DFT results

RbDyO2 (R-3m), (10-14) surface; DFT-r2SCAN; surface energy per unit area: 0.59 J m⁻²